Task: estimate the GFN1-xTB (tight binding) result for C<sub>4</sub>Si<sub>3</sub>Sn in R3m, no. 160.
Answer: mean atomic volume 12 Å^3/atom